DFT results

| Formula | Space group | System | Functional | Result |
|---|---|---|---|---|
| Ni5AlSe2 | I4/mmm | - | LDA | N(E) within ~0.2 eV of E<sub>F</sub> 0.523 states/eV per atom |
| Y<sub>8</sub>C<sub>2</sub>BiPb<sub>3</sub> | Amm2, orthorhombic | +1.6% biaxial strain parallel to (001), zero out-of-plane strain | HSE12s | N(E) within ~0.4 eV of E<sub>F</sub> 0.399 states/eV per atom |